MACE-MPA-0 (machine-learned potential) run on TaTiBa2O6 (P4/mmm, tetragonal), -1.5% (001) biaxial strain finished: V/N = 14 Å³ per atom
PBEsol run on ordered Ga0.5In0.5N (P-4m2, tetragonal), P = 1.5 GPa finished: V/N = 13 Å³ per atom